First-principles data

compound  symmetry  system  method  remark  result  measured
Ag2BeGeO4  I-4  -  HSE06  -  energy of formation -1.37 eV per atom  -
Sn4Nb8W5O39  P4, #75  -  DD-RSH-CAM with spin-orbit coupling  -  calculated excess of the least direct gap over the band gap by DD-RSH-CAM 0.07 eV  -
CuZnSe2  R3m  -  optB86b-vdW  -  energy of formation -0.36 eV per atom  -
Ba4Cu3O6(CO3)  Imm2, #44  -  r2SCAN+U  -  net moment 0.00 μB per atom  -
Ga4Al2SbAs5  P3m1, #156  -  r2SCAN+rVV10  -  density 4.87 g/cm³; energy above competing phases 38 meV/atom; cohesive energy 3.56 eV/atom  -
SeO2  Ama2  -  r2SCAN+rVV10  -  net moment 0.00 μB per atom  -
LiAlP2Se6(0001) surface  P-31c, #163  -  r²SCAN  -  surface energy 0.03 J/m²  -
InRe3N6  P6322  -  r²SCAN  -  volume 11.8 Å³ per atom  -
NiCo3Sn6Te6  R-3, #148  -  r²SCAN  the magnetic order is undecided  largest atomic moment 0.30 μB; magnetisation 0.03 T; size of the spin polarisation at Fermi level 66 %; lead of parallel spins over the best other order 3 meV per magnetic atom  -
CaAgSnSbO6  R-3, #148  -  r²SCAN  -  volume 13.6 Å³ per atom  -
tungsten trioxide  Pnma, #62  -  HSE06  -  calculated least direct gap 3.70 eV; density 6.62 g/cm³; energy above competing phases 81 meV/atom  WO3 (P21/c): smallest direct gap 3.5 eV (direct optical gap, photoelectrochemical), density 7.16 g/cm³ (specific gravity)
LuTiO3  R-3  -  r²SCAN  -  volume 12.0 Å³ per atom  -
Rh3GaAs2  P21/m, #11  -  r2SCAN+rVV10  -  bulk modulus 172 GPa  -
LiAgCd2Ga2S6  Pc, #7  -  HSE06  -  net moment 0.00 μB per atom  -
Pt2Sc23Ga7O48  P1, #1  -  HSE06  -  volume 11.4 Å³ per atom  -
LuPaO4  I41/amd  -  r²SCAN  -  net moment 0.00 μB per atom  -
CaSnF6  P-31c, #163  -  r2SCAN+rVV10  -  electrons' distance to the next band at their edge 1.06 eV; holes' least distance to the next band, among the states near their edge 0.00 eV; hole mass in the lightest direction 17.26 mₑ; hole mass in the heaviest direction 43.27 mₑ; distance from the holes' edge to the other spin's 0.00 eV; holes' distance to the next band at their edge 0.00 eV  -
Cs2NdScTe4  Pmma, #51  -  HSE06  4f levels left out  calculated least direct gap 1.77 eV; calculated band gap with spin-orbit coupling 1.48 eV  -
Ba5Ta4O14  Cmmm, #65  -  r²SCAN  -  volume 15.3 Å³ per atom  -
WNiP  P-62m, #189  -  LDA  -  net moment 0.00 μB per atom  -
Nb3Fe3Al2  C2/c, #15  -  r²SCAN  -  shear modulus 82 GPa; Young's modulus 211 GPa  -
Li2Sc6Sb3Se6  P-31m  -  PBEsol  -  volume 22.6 Å³ per atom  -
Sr3SnSeS3  Pmn21, #31  neutral Se monovacancy (VSe)  r²SCAN  -  change of the net moment by a vacancy 0.00 μB  -
CaIn(OH)S2  P-3m1, #164  -  HSE06+D3  -  volume 17.0 Å³ per atom  -